HfTi3O8 (space group P-4m2), (100) surface; r²SCAN+rVV10; ionization potential (IP) 7.38 eV
MnTiGeO5(001) surface (space group Pnma); r²SCAN+U; ionization potential (IP) 5.81 eV